We ran PBEsol+D3(BJ) on Ge7O16Si (space group P1) (remark: doubtful: it includes the strain energy of another functional's geometry) and found that its E_mix (ref. SiO2 and GeO2, both C2/c) is 4.858 meV per atom.